Computed values

Compound; Symmetry; Theory; Remark; Mean electron effective mass [electron masses]
NaCoNi2O6; C2/m; HSE12s; doubtful; 2.81